Calculated properties

crystal; space group; system; functional; result
YGeS3; P21/c; -; r²SCAN; "pressure coefficient of the band gap dE_g/dP -29.6 meV/GPa; computed volume deformation potential of the band gap aV 1.15 eV; computed aV (lowest direct gap) 1.48 eV; bulk modulus 38.8 GPa"
Ca4YPt5; P4/mmm; -; r²SCAN; computed Eg^SOC 0.00 eV
Mg2Pd8Bi; Immm; -; r²SCAN; formation energy from the elements -0.35 eV atom⁻¹
Ti2V2O7; C2/m; -; HSE06; maximum absolute local magnetic moment on V (atomic-sphere integration) 1.54 μB
Ca3SnI8; R-3m; Mössbauer signal from 119Sn nuclei; r2SCAN+rVV10; "isomer shift at Sn nuclei (CaSnO3 or SnO2 standard) 4.07 mm/s; Mössbauer quadrupole splitting of tin -0.03 mm/s; zz component of the Sn electric-field-gradient tensor in its principal axis system 0.34 ×10²¹ V/m²; EFG asymmetry (Sn) 0.00"
Fe2Ni9Ag; P4/mmm; -; r²SCAN; "minimum iron–nickel bond distance d_min 2.44 Å; shortest Ni–Ni bond length 2.47 Å; minimum nickel–silver bond distance d_min 2.52 Å"
Ca2CoC4; Ibam; -; r²SCAN; "zz component of the Ca electric-field-gradient tensor in its principal axis system -2.08 ×10²¹ V/m²; EFG asymmetry (Ca) 0.75; magnitude of e²qQ/h at the Ca site 2.05 MHz; max. NQR freq. (Ca) 0.414 MHz; zz component of the Co electric-field-gradient tensor in its principal axis system 3.60 ×10²¹ V/m²; EFG asymmetry (Co) 0.98"
Sc3MgO; Pm-3m; -; r²SCAN; volume per atom 18.0 Å³/atom